According to r2SCAN+rVV10, the (010) surface of Ba7TeSe5 in Cmcm (ending in 2 Ba over 2 Ba and Te) has a vacuum work function of 2.8 eV.
According to r²SCAN, the (100) surface of L12 Cu3Ag in Pm-3m (ending in 2 Cu over CuAg) has a vacuum work function of 4.5 eV.
At the r2SCAN+rVV10 level, the (001) surface plane of BaBi2 in P2_1/m (outermost layer Bi, subsurface Bi) shows a vacuum work function of 4.7 eV.
At the r²SCAN level, the (210) surface plane of beta-pyrochlore RbOs2O6 (outermost layer O, subsurface Os2O2) shows a vacuum work function of 5.5 eV.
According to r2SCAN+rVV10, the (010) surface plane of Tb6CoTe2 in Pmc2_1 (outermost layer Tb, subsurface Te) has a vacuum work function of 3.1 eV.
At the r²SCAN level, the (112) surface plane of CaPdIn4 in Cmcm (outermost layer In, subsurface Pd) shows a vacuum work function of 3.9 eV.
At the r²SCAN level, the (110) surface plane of CuBSe2 in C2/m (outermost layer a half-occupied layer of Cu, subsurface Se) shows a vacuum work function of 5.2 eV.
According to r²SCAN, the (111) surface plane of Sc6Al2O in Fm-3m (outermost layer Sc3Al, subsurface Sc3Al) has a vacuum work function of 3.7 eV.
At the r²SCAN level, the (0001) surface plane of AlB2-type manganese diboride (outermost layer a half-occupied layer of Mn, subsurface 2 B) shows a vacuum work function of 3.6 eV. Experiment gives MnB2 (P6/mmm) a work function of 4.14 eV (probably effective work function, thermionic emission).
According to r²SCAN, the (0001) surface plane of LaMgZn in P-62m (outermost layer Mg3Zn2, subsurface La3Zn) has a vacuum work function of 3.6 eV.
At the r²SCAN level, the (001) surface of BaPt2InSn in P21/m (ending in Sn over 2 Pt) shows a vacuum work function of 4.6 eV.
According to r²SCAN, the (111) surface plane of Ru2MnGe in Fm-3m (outermost layer Ge, subsurface Ru) has a vacuum work function of 5.2 eV.
According to r²SCAN, the (110) surface of δ-Ti3Hg in Pm-3m (ending in TiHg over 2 Ti) has a vacuum work function of 3.9 eV.
At the r²SCAN level, the (011) surface plane of TaMo3B2C2 in Amm2 (outermost layer B, subsurface B and Mo) shows a vacuum work function of 4.5 eV.
According to r²SCAN, the (001) surface of Cr2VTe4 in C2/m (ending in Cr over Te) has a vacuum work function of 4.0 eV.
At the r²SCAN level, the (001) surface plane of BaNiSn2Ge in I4mm (outermost layer Ba, subsurface Ge) shows a vacuum work function of 1.9 eV.